Task: estimate the harmonic transition-state theory on optB88-vdW//rev-vdW-DF2 result for the I-transfer step from adsorbed MoOI2 to the Mo(110) surface, MoOI2* → MoOI* + I* (remark: the same calculation in rev-vdW-DF2 missed its lab check on barriers).
Answer: 200 °C forward rate constant, log10(k/s⁻¹) 12.2, 300 °C forward rate constant, log10(k/s⁻¹) 12.2, 400 °C forward rate constant, log10(k/s⁻¹) 12.2 and common logarithm of the rate constant of the back reaction in s⁻¹ per site, at 300 °C and unit coverages 8.2

Q: What does harmonic transition-state theory on RPBE//rev-vdW-DF2 give for the reaction RuO(cod)* → Ru(cod)* + O* on Ru(0001) (cod: 1,5-cyclooctadiene)?
A: The 200 °C forward rate constant, log10(k/s⁻¹) is 9.7, the 300 °C forward rate constant, log10(k/s⁻¹) is 10.3, the 400 °C forward rate constant, log10(k/s⁻¹) is 10.7 and the common logarithm of the rate constant of the back reaction in s⁻¹ per site, at 300 °C and unit coverages is 9.1.

Q: What does harmonic transition-state theory on RPBE//rev-vdW-DF2 give for the H-transfer step from adsorbed (CH3)2NNH2 to the Rh(111) surface, (CH3)2NNH2* → CH3N(CH2)NH2* + H*?
A: The 200 °C forward rate constant, log10(k/s⁻¹) is 4.9, the 300 °C forward rate constant, log10(k/s⁻¹) is 6.2, the 400 °C forward rate constant, log10(k/s⁻¹) is 7.2, the common logarithm of the rate constant of the back reaction in s⁻¹ per site, at 300 °C and unit coverages is 4.9 and the log10 of the fraction of gas-phase collisions with the surface that lead to reaction at 300 °C is -9.2.

Q: What does harmonic transition-state theory on RPBE//rev-vdW-DF2 give for decomposition of surface-bound cyclo[CH(SiI3)CHCHCHCH] to surface cyclopentadienyl and surface SiI3 on CoSi2(111) terminated by Si (remark: the reactant is unbound in this method, so this means little)?
A: The 200 °C forward rate constant, log10(k/s⁻¹) is 2.7, the 300 °C forward rate constant, log10(k/s⁻¹) is 4.7 and the 400 °C forward rate constant, log10(k/s⁻¹) is 6.2.

Q: What does harmonic transition-state theory on r2SCAN+rVV10//rev-vdW-DF2 give for the reaction CH3CH(CH3)OH* → CH3CH(CH3)O* + H* on Ir(111) (remark: the same calculation in rev-vdW-DF2 missed its lab check on barriers)?
A: The 200 °C forward rate constant, log10(k/s⁻¹) is 6.6, the 300 °C forward rate constant, log10(k/s⁻¹) is 7.6, the 400 °C forward rate constant, log10(k/s⁻¹) is 8.3, the common logarithm of the rate constant of the back reaction in s⁻¹ per site, at 300 °C and unit coverages is 6.4 and the log10 of the fraction of gas-phase collisions with the surface that lead to reaction at 300 °C is -0.3.

Task: estimate the harmonic transition-state theory on optB88-vdW//rev-vdW-DF2 result for the reaction Al(N(CH3)2)3* + TiCl4* → Al(N(CH3)2)3Cl* + TiCl3* on Al-terminated Al3Ti(110) (remark: the same calculation in rev-vdW-DF2 missed its lab check on barriers).
Answer: log10 k_fwd (s⁻¹ per site, unit coverages) at 200 °C 0.9, log10 k_fwd (s⁻¹ per site, unit coverages) at 300 °C 3.1, log10 k_fwd (s⁻¹ per site, unit coverages) at 400 °C 4.7 and common logarithm of the rate constant of the back reaction in s⁻¹ per site, at 300 °C and unit coverages 7.8

Q: What does harmonic transition-state theory on optB88-vdW//rev-vdW-DF2 give for the reaction cyclo[C(CH3)CH2CH2CH2CH2]* → cyclo[C(CH3)CH2CH2CH2CH]* + H* on Si-terminated ZrSi2(021) (axes c < a < b) (remark: the same calculation in rev-vdW-DF2 missed its lab check on barriers)?
A: The 200 °C forward rate constant, log10(k/s⁻¹) is -0.1, the 300 °C forward rate constant, log10(k/s⁻¹) is 2.0, the 400 °C forward rate constant, log10(k/s⁻¹) is 3.6 and the common logarithm of the rate constant of the back reaction in s⁻¹ per site, at 300 °C and unit coverages is 2.0.

Task: estimate the harmonic transition-state theory on RPBE//rev-vdW-DF2 result for the reaction Pt(MeCp)(CH3)2* → Pt(CH3)2* + (MeCp)* on Si-terminated PtSi(011) (axes b < a < c) (remark: the barrier may be far too high, as the path may not begin at the reactant's lowest pose).
Answer: 200 °C forward rate constant, log10(k/s⁻¹) 9.3, 300 °C forward rate constant, log10(k/s⁻¹) 9.9 and 400 °C forward rate constant, log10(k/s⁻¹) 10.4